Simulation summary

* beta-W-type Nb₃In, after r2SCAN structural relaxation: PBEsol + Boltzmann transport with a constant relaxation time (remark: the same calculation in r2SCAN missed its lab check on Hall coefficients for a constant mean free path; the lattice has imaginary phonons at 295 K in one or more functionals; the mean Hall coefficient's sign depends on the scattering that is assumed) 295 K ordinary Hall coeff. (low field, − for electrons, + for holes) 0.706 ×10⁻¹⁰ m³/C
* Si0.5Ge0.5(100)-(2×1), with one H on each dimer atom, etch step (*Ge)2SiF2 + HF(g) → (*Ge)SiF3 + *GeH (HF breaking the Si-Ge back bond; once the site has reacted with 1 HF), at a site where one Si atom starts bonded to F at 1.60, F at 1.60, Ge at 2.37, Ge at 2.37 Å, 1.22 nm² cell: ωB97M-V//r2SCAN+rVV10 with a CCSD(T) cluster correction (remark: not checked against measurements; one random arrangement of the alloy) E_ads of the reactant prior to reaction (more negative = stronger binding) -0.25 eV, reaction energy from the separated reactants to the product -1.11 eV
* amorphous Si₃N₄ surface with 4.3 NH₂ nm⁻² and 4.3 NH nm⁻², reaction N-H* + MoCl5 → N-MoCl4* + HCl at a full inhibitor layer of acetylacetone (enol) (bound by Hacac + NH2* → C5H7O2* + NH3; 3.4 per nm²), in-plane cell area 1.16 nm², pressure of the gas 10 Pa: transition-state theory on r2SCAN+rVV10 (remark: not checked against measurements; from a constrained structure, not a true saddle; its edge-sharing tetrahedra may be unusually reactive; one patch of a glass that a learned potential made; the final products' energy is unknown; the slab has a lower form; with estimated vibrations) lg(r_net / s⁻¹) per site, competing pathways excluded, T = 250 °C -48.9, lg(r_net / s⁻¹) per site, competing pathways excluded, T = 400 °C -38.4, lg(r_net / s⁻¹) per site, competing pathways excluded, T = 550 °C -31.8
* the reaction AlF2* → AlF* + F* on Mo(110): RPBE//rev-vdW-DF2 E_TS − E_IS, with the adsorbed reactant as initial state 0.56 eV
* amorphous InGaZnO₄, O atom (bonded to 1 In, 1 Ga and 1 Zn; to 1 In, 1 Ga and 2 Zn without the defect; 2.56 Å from the defect) at interstitial H (charge -1; as a hydroxyl; nearest metals Zn at 2.4 Å, Zn at 2.5 Å, In at 2.6 Å, Zn at 3.0 Å and Ga at 3.4 Å): HSE06 on r2SCAN geometries (remark: such values missed their lab check; a learned potential made the glass; metals trap two of the electrons, and in HSE06 such forms are almost never as stable as charge +1) nuclear quadrupole coupling constant C_Q of ¹⁷O 5.65 MHz
* CH3CCHCCH2 adsorbed on Ni/Si-terminated NiSi(111): rev-vdW-DF2 closest C(ads)–Si(surf) contact 1.88 Å, closest C(ads)–Ni(surf) contact 2.11 Å, length of the longest C-C bond within the adsorbed species 1.53 Å
* clean Si(001)-(2×1) surface, reaction Ga (second layer) + Si (top layer) → Ga (top layer) + Si (second layer) (direct exchange between the top two layers; the two bonded atoms swap places directly, with no adatom or vacancy to help), periodic surface cell, 2.36 nm²: HSE06-D3(BJ)//r2SCAN+rVV10 (remark: not checked against measurements; a bare dimer is flat rather than buckled in some state; its electronic state is in doubt) reaction energy (ΔE_rxn) -0.57 eV, best-site reaction energy to the product, among the sites sampled -0.65 eV
* HfO₂ (amorphous, 6.7 surface OH per nm²), N atom (bonded to 2 C and Hf) of intact adsorbed HfCp(NMe2)3, coverage 0.84 × 10¹⁴ cm⁻²: PBEsol ΔSCF on r2SCAN+rVV10 geometries (remark: its lab check passed, but had no case like this; one small patch, and a learned potential made the glass; at best metastable, as a reacted form is lower; a bond of the surface opens) binding energy E_b of the nitrogen 1s level with respect to the vacuum level of the surface without adsorbates (calibrated to one measured line) 402.36 eV
* gas-phase fragmentation [CoHCl]⁺ (rearranged structure) → Cl⁺ + CoH: ωB97M-V//ωB97X-D3(BJ) (remark: not checked against measurements) E_diss at 0 K 8.44 eV
* an isolated pair of neutral Li and Na atoms, lowest electronic state found, spin-unrestricted: scalar-relativistic r2SCAN N_α − N_β at R = 0.25 Å 2, N_α − N_β at R = 0.3 Å 2, N_α − N_β at R = 0.35 Å 2, N_α − N_β at R = 0.4 Å 2, N_α − N_β at R = 0.45 Å 0.00, N_α − N_β at R = 0.5 Å 0.00
* HfNiSi (Pnma), r²SCAN meta-GGA geometry, axes labelled c, a, b from longest to shortest: DFT-r2SCAN (ρ₀λ)_a, constant mean free path 137 ×10⁻¹⁶ Ω m², ρ₀λ product along b (constant mean free path approximation) 92.6 ×10⁻¹⁶ Ω m², c-axis ρ₀λ figure of merit in the constant-mean-free-path approximation 118 ×10⁻¹⁶ Ω m², resistivity scaling figure of merit ρλ (constant-λ approximation, from orientation-averaged σ) 113 ×10⁻¹⁶ Ω m²
* solid C8H18Cl4Si2 (SMILES CC(C)(C)[Si](Cl)(Cl)[Si](Cl)(Cl)C(C)(C)C), molecular solid, P-1, 1 f.u. per primitive cell: rev-vdW-DF2 (remark: this method missed its lab check on differences between like compounds) ΔZPE of sublimation -1.9 kJ/mol
* reaction Ti(CH2)* → Ti* + CH2* on Al-terminated γ-TiAl(110): RPBE//rev-vdW-DF2 (remark: this method puts whole depositions too far uphill) reaction energy for separately adsorbed reactants and products 0.38 eV
* hydrogen-covered Si(001)-(2×1) surface, apart from the reaction site, with one phosphorus atom directly underneath that site, reaction SiHCl3(g) → SiHCl2* + Cl* (dissociative adsorption) at the two atoms of one dimer (bare Si and bare Si), periodic surface cell, 2.36 nm²: transition-state theory on RPBE//r2SCAN+rVV10 (remark: r2SCAN+rVV10 missed its lab check on barriers) log10 of the reaction rate per free site in s⁻¹ from the gas at 1 Torr and 400 °C -5.9, log10 of the reaction rate per free site in s⁻¹ from the gas at 1 Torr and 600 °C -4.3, log10 of the reaction rate per free site in s⁻¹ from the gas at 1 Torr and 800 °C -3.3, log10 of the reaction rate per free site in s⁻¹ from the gas at 1 Torr and 1000 °C -2.5
* wurtzite zinc monoxide, lithium-on-zinc substitution, charge state -1, free-carrier scattering neglected, defect concentration 1 × 10²⁰ cm⁻³: r2SCAN + T-matrix and Boltzmann transport (remark: this method missed its lab check on dopants that give free carriers; the defect's scattering is probably a little low; the longest shear waves are probably too slow) average defect scattering rate of 0.5 THz phonons from the force-constant difference alone 0.0064 ns⁻¹, average defect scattering rate of 1 THz phonons from the force-constant difference alone 0.11 ns⁻¹
* splitting of surface-bound Si₂Cl₆ into adsorbed SiCl₂SiCl₃ and one chlorine adatom on the silicon-terminated (112) face of tetragonal MoSi₂ precovered with 9.7 oxygen atoms per square nanometer, cell cross-section 1.24 nm^2: harmonic transition-state theory on r2SCAN+rVV10//rev-vdW-DF2 (remark: the same calculation in rev-vdW-DF2 missed its lab check on clean surfaces' barriers; the layer has a lower arrangement that the search missed; the surface itself rearranges; counts from the reactant's rearranged layer; the search may have missed a lower arrangement of the layer; may include a further rebuilding of the surface; the barrier may be too low, as DFT didn't follow the whole path) log10 of the unblocked reaction probability per gas-surface encounter at 300 °C (no blocking by the layer) -8.7